Calculated properties

## La₂ZnVO₆ (space group R-3), (11-20) surface, 5.6 Å thick film
PET-OMat-S (machine-learned potential) results
surface energy per unit area: 0.66 J/m²

## Sn₃GeSe₄ (space group P2/c), (110) surface, 10.5 Å thick film
r2SCAN results
remark: doubtful: it includes the strain energy of another functional's geometry
surface energy per unit area: 0.15 J/m²

## LaCuS2 (space group Pnma), (100) surface, 21.5 Å film
vdW-DF-C09 results
remark: doubtful: it includes the strain energy of another functional's geometry
surface energy per unit area: 0.68 J/m²

## YAsO (space group Imm2), (100) surface, 9.8 Å film
SG4 results
remark: doubtful: it includes the strain energy of another functional's geometry
surface energy per unit area: 0.99 J/m²

## KClF₆ (space group R-3), (11-20) surface, 11.2 Å thick film
PBEsol+D3(BJ) results
remark: doubtful: it includes the strain energy of another functional's geometry
surface energy per unit area: 0.14 J/m²

## Li2O (space group P42/mnm), (001) surface, 18.4 Å film
HSE06 results
surface energy per unit area: 1.24 J/m²

## Ni₂AuZn (space group Pmmn), (100) surface, 4.2 Å thick film
GAM results
remark: doubtful: it includes the strain energy of another functional's geometry
surface energy per unit area: 1.18 J/m²

## Y₅PtSe₄ (space group I4/mmm), (100) surface, 4.0 Å thick film
r2SCAN+D3(BJ) results
remark: doubtful: it includes the strain energy of another functional's geometry
surface energy per unit area: 1.23 J/m²

## Ba₂TaO₄ (space group I4/mmm), (001) surface, 13.3 Å thick film
PBEsol results
surface energy per unit area: 0.48 J/m²

## zirconium titanate (ZrTiO₄) (space group P-42₁m), (100) surface, 11.8 Å thick film
HSE06 results
remark: doubtful: it includes the strain energy of another functional's geometry
surface energy per unit area: 0.93 J/m²

## TiNb (space group P4/nmm), (110) surface, 9.2 Å thick film
PET-OMat-S (machine-learned potential) results
surface energy per unit area: 1.66 J/m²

## RuNiCuAl₂ (space group I4mm), (110) surface, 6.3 Å thick film
r2SCAN results
surface energy per unit area: 2.01 J/m²

## rock-salt cerium monoxide, (001) surface, 12.3 Å thick film
SevenNet-l3i5 (machine-learned potential) results
surface energy per unit area: 0.74 J/m²

## LiMnF₄ (space group P2₁/c), (010) surface, 9.3 Å thick film
SevenNet-l3i5 (machine-learned potential) results
surface energy per unit area: 0.32 J/m²

## Pd₆AuIn₈ (space group R-3), (10-11) surface, 12.5 Å thick film
r2SCAN results
surface energy per unit area: 1.08 J/m²

## MnFe₂Ni (space group I4/mmm), (100) surface, 5.2 Å thick film
r2SCAN results
remark: doubtful: it includes the strain energy of another functional's geometry
surface energy per unit area: 2.01 J/m²

## Sc3Ru2PdIn3 (space group P-62m), (10-10) surface, 19.8 Å film
PBEsol results
surface energy per unit area: 1.46 J/m²

## Ir₂Pt (space group I4/mmm), (100) surface, 5.5 Å thick film
HSEsol+SOC results
remark: doubtful: it includes the strain energy of another functional's geometry
surface energy per unit area: 3.05 J/m²

## ytterbium hexaboride (YbB₆) (space group Pm-3m), (110) surface, 11.6 Å thick film
r2SCAN results
surface energy per unit area: 3.30 J/m²

## TiIrPdCu (space group F-43m), (110) surface, 4.3 Å film
rev-vdW-DF2 results
remark: doubtful: it includes the strain energy of another functional's geometry
surface energy per unit area: 2.08 J/m²

## TaPd3 (space group Pmmn), (100) surface, 6.8 Å film
HISS results
remark: doubtful: it includes the strain energy of another functional's geometry
surface energy per unit area: 1.94 J/m²

## MgScPt (space group Pnma), (001) surface, 4.1 Å film
PET-MAD-S 1.6 (machine-learned potential) results
surface energy per unit area: 1.04 J/m²

## RbZnP (space group P6₃/mmc), (11-20) surface, 8.1 Å thick film
HSE06 results
surface energy per unit area: 0.41 J/m²

## Sr₂Pt₂In (space group C2/c), (010) surface, 11.9 Å thick film
PET-OMat-S (machine-learned potential) results
surface energy per unit area: 0.78 J/m²